O segregated at the Σ5 (310)[001] symmetric tilt grain boundary in bcc Mo (0.78 nm² per solute atom) was studied in PBEsol (remark: the same calculation in r2SCAN missed its lab check), where its min E_seg vs. interstitial solute in bulk Mo (E_seg < 0: segregation favored) equals -2.15 eV.